{"compound": "MgCu2SiS4", "space_group": "No. 31", "system": "-0.5% biaxial strain in the (001) plane", "method": "HSE06", "longest center-to-vertex distance in the Mg coordination polyhedron [angstrom]": 2.468}
{"compound": "MgZnSSe", "space_group": "No. 6", "system": "+1.6% biaxial strain in the (001) plane", "method": "PBEsol", "longest center-to-vertex distance in the Mg coordination polyhedron [angstrom]": 2.566, "(001) out-of-plane strain [%]": -1.253}